{"formula": "ordered Si0.5Ge2.5N4", "sg": "Pm", "case": "+1.5% uniaxial strain along [001]", "xc": "r2SCAN+D3(BJ)-ATM", "volume [Å³/atom]": 12.0}